* Mg2AsN3 (Cmc21): rev-vdW-DF2 crystallographic density Dx 3.77 g/cc, formation energy with respect to competing phases -101 meV per atom